Calculated properties

With DFT (LDA), we obtain for tetragonal (P42/nmc) HfO2 with Y on 12.5% of the cation sites and Ta on 12.5% of the cation sites (stress-free, one quasi-random Hf24Y4Ta4O64 cell) (remark: not checked against measurements) a pseudocubic lattice parameter, shortest axis of 5.040 angstrom, an intermediate axis length of the pseudocubic unit cell of 5.051 angstrom and a longest edge of the pseudocubic cell of 5.097 angstrom. Calculations on the post-reaction complex of the ligand exchange WO2Cl2 + Si2H6 → WH(O)2Cl + SiH3SiH2Cl in the gas phase (in the singlet electronic state) with PW6B95-D3(BJ)//ωB97X-D3(BJ) (remark: not checked against measurements) yield an enthalpy relative to the separated reactants at 298 K of 18.4 kJ/mol. With PBEsol ΔSCF on r2SCAN+rVV10 geometries, we obtain for a surface Hf atom (bonded to 5 O, and to O of the adsorbate; 0.9 Å below the adsorbate-free surface's top heavy atom; one of 2 alike) beside reacted H2O (split into OH (on Hf) and H (on O)) on bare monoclinic HfO2(001) (coverage 0.95 per nm²) (remark: its lab check passed, but had no case like this; the surface is metastable, as it has a lower form; other products may be lower; less sure for a transition metal in a compound) a Hf 4f7/2 chemical shift referenced to the substrate's own Hf 4f7/2 line of -0.07 eV. With LAK with a full core hole on r2SCAN geometries, we obtain for an O atom (neighbours Ga at 1.92 Å (which has 5 O), In at 2.12 Å (5 O), In at 2.22 Å (5 O), In at 2.43 Å (6 O)) in amorphous In-Ga-Zn oxide (In:Ga:Zn = 10:1:1) (defect-free, quenched sample 2, 1 eV broadening, energy scale calibrated to ZnO's measured peak) (remark: not checked against measurements; a learned potential made the glass) a peak absorption cross section at the oxygen K edge (1st peak out of 2) of 0.93 Mb and a cross section at the 2nd of 2 maxima in the O K-edge NEXAFS of 0.75 Mb. With DFT (r2SCAN), we obtain for a Ga atom (bonded to 4 O; 3.81 Å from the defect) at an O vacancy holding one H (charge -1; as H on metal; the missing O was bonded to 1 Ga and 2 Zn; nearest metals Ga at 1.8 Å, Zn at 2.0 Å, Zn at 2.7 Å, Ga at 3.0 Å and Ga at 3.3 Å) in amorphous InGaZnO4 quenched at 3 K/ps (remark: not checked against measurements; a learned potential made the glass; metals trap two of the electrons, and in HSE06 such forms are almost never as stable as charge +1; includes a lasting rearrangement of the glass; without the cell's charged background, about 0.2 eV higher per unit of positive charge; with the core hole its sign may differ) a Ga 1s XPS binding energy shift (initial-state approximation) referenced to the mean of all Ga sites in the defect-free film of -0.13 eV and an initial-state ΔBE(Ga 1s) vs. the same atom without the defect of -0.07 eV. With hybrid DFT (HSE06), we obtain for a Si DB backed by three Si atoms near the Si(001)/HfSiO4 interface (at a depth of 0.7 Å in Si, measured from interface 1 between its upper (001) face and HfSiO4) (remark: one site in one model) a net spin magnetic moment in charge state -1 of 0.00 μB, a nearest-neighbor distance of the Si atom, to Si, charge state -1 of 2.355 angstrom and a net atomic charge on the Si atom from IAO population analysis, charge state -1 of -0.29 e. Calculations on Mo(C6H6)2 adsorbed on a full inhibitor layer of butanethiol (bound by BuSH → C4H9S* + ½ H2; 5.9 per nm²) on bare Mo(110) (1.54 nm² cell) with r2SCAN+rVV10 yield a d_min(Mo_molecule–H_inhibitor) of 3.24 angstrom, a precursor Mo height above the top non-hydrogen atom of the undisturbed layer of 3.7 angstrom and a net Bader charge on the adsorbed molecule of 0.02 e. With scalar-relativistic r2SCAN, we obtain for an isolated neutral Zn–Tc atom pair (lowest electronic state found, unrestricted calculation) a total spin squared ⟨S²⟩ at an interatomic distance of 0.7 Å of 0.76, a total spin squared ⟨S²⟩ at an interatomic distance of 0.8 Å of 0.76, a total spin squared ⟨S²⟩ at an interatomic distance of 0.9 Å of 0.76, a total spin squared ⟨S²⟩ at an interatomic distance of 1 Å of 0.76, a total spin squared ⟨S²⟩ at an interatomic distance of 1.1 Å of 0.76 and a total spin squared ⟨S²⟩ at an interatomic distance of 1.2 Å of 0.76. With rev-vdW-DF2, we obtain for the reaction NiO(CH2CHCH2)* → NiO* + CH2CHCH2* on Ni(111) (remark: this method puts whole depositions too far uphill) an energy of reaction with all species adsorbed separately of 0.48 eV. With r2SCAN+rVV10//rev-vdW-DF2, we obtain for cyclo[C(CHC)CHCHCHCHCH]* + O* → cyclo[C(CHC)CHCCHCHCH]* + OH* on Ru(10-11) (remark: the same calculation in rev-vdW-DF2 missed its lab check; close to its periodic image, so may depend on the cell's size) a reaction barrier referenced to the separately adsorbed reactants of 1.93 eV. With scalar-relativistic r2SCAN, we obtain for an isolated neutral Nb–Xe atom pair (lowest-lying state found, classical elastic scattering, repulsive part of the interaction, Xe initially at rest, vs. Nb lab kinetic energy) (remark: not checked against measurements) a Sn at 171 eV of 488 eV Å², a Sn at 512 eV of 901 eV Å², a Sn at 1708 eV of 1610 eV Å² and a Sn at 5123 eV of 2590 eV Å². Calculations on the gas-phase reaction BH2(iPr) → BH2 + iPr with ωB97M-V//PBE0-D3(BJ) (remark: not checked against measurements) yield a BDE at 298 K of 417.9 kJ/mol, a G(products) − G(reactants) at 298 K and 1 bar of 366 kJ/mol, a G(products) − G(reactants) at 500 K and 1 bar of 332 kJ/mol and a G(products) − G(reactants) at 700 K and 1 bar of 297 kJ/mol.